First-principles data

Compound	System	Functional	Remark	Thermochemical threshold energy at 0 K [eV]
F atom loss from gaseous SnF₄(thf) upon electron attachment to leave SnF₃(thf)⁻ as weakly associated fragments	thf: tetrahydrofuran	r2SCAN-D4//ωB97X-D3(BJ)	not checked against measurements	1.16
the gas-phase dissociative electron attachment e⁻ + SiMe3 → SiMe2 + CH3⁻	-	B2GP-PLYP-D3(BJ)//ωB97X-D3(BJ)	not checked against measurements	2.73
the gas-phase ion-pair formation e⁻ + VOBr2 → VOBr⁺ + Br⁻ + e⁻	-	PBE0-D3(BJ)//ωB97X-D3(BJ)	not checked against measurements	8.82
gas-phase dissociative electron attachment e⁻ + PhCOOH → C7H5O2⁻ (SMILES [O]C(=O)c1ccccc1) + H	parent molecule: benzoic acid	ωB97M-V//ωB97X-D3(BJ)	not checked against measurements	1.11
gas-phase dissociative ionization e⁻ + Mo(allyl)3 → Mo(allyl)2⁺ + allyl + 2 e⁻	-	B2GP-PLYP-D3(BJ)//ωB97X-D3(BJ)	not checked against measurements	9.16
H⁻ formation from gaseous MoH(CO)₂ by electron-induced ion-pair dissociation, leaving Mo(CO)₂⁺	-	PBE0-D3(BJ)//ωB97X-D3(BJ)	not checked against measurements	9.19
dissociation of an isolated ZrCl₂Br₂ molecule into ZrClBr₂ and Cl⁻ upon capture of a free electron	-	CCSD(T)//ωB97X-D3(BJ)	not checked against measurements	1.35
gas-phase dissociative electron attachment e⁻ + Nb(NtBu)F3 → NbF3⁻ + NtBu	-	r2SCAN-D4//ωB97X-D3(BJ)	not checked against measurements; a ground state's spin is unsure	4.70
electron-induced heterolytic dissociation FeCl₂(CO) → FeCl₂⁻ + CO⁺ in the gas phase	-	ωB97M-V//ωB97X-D3(BJ)	not checked against measurements	12.56
gas-phase dissociative ionization e⁻ + InMe(NMe2)2 → In(NMe2)2⁺ + CH3 + 2 e⁻	-	PBE0-D3(BJ)//ωB97X-D3(BJ)	not checked against measurements; a ground state's spin is unsure	8.94
gas-phase dissociative ionization e⁻ + Al(SiMe3)Cl2 → AlCl2⁺ + SiMe3 + 2 e⁻	-	B2GP-PLYP-D3(BJ)//ωB97X-D3(BJ)	not checked against measurements	10.88
the gas-phase dissociative electron attachment e⁻ + SiF(NMe2) → Si(NMe2)⁻ + F	-	CCSD(T)//ωB97X-D3(BJ)	not checked against measurements; a ground state's spin is unsure	6.18
gas-phase dissociative ionization e⁻ + ZnEt(OMe) → ZnEt⁺ + OCH3 + 2 e⁻	-	CCSD(T)//ωB97X-D3(BJ)	not checked against measurements	10.79
dissociative (e,2e) ionization of gas-phase Co(NH₂) to NH₂⁺ and neutral Co	-	CCSD(T)//ωB97X-D3(BJ)	not checked against measurements	14.08
dissociative electron ionisation of an isolated GeF₃Br molecule giving neutral GeF₃, Br⁺ and 2 outgoing electrons	-	ωB97M-V//ωB97X-D3(BJ)	not checked against measurements	15.00
the gas-phase ion-pair formation e⁻ + tBuOH → tBu⁺ + OH⁻ + e⁻	parent molecule: tert-butanol	B2GP-PLYP-D3(BJ)//ωB97X-D3(BJ)	not checked against measurements	8.92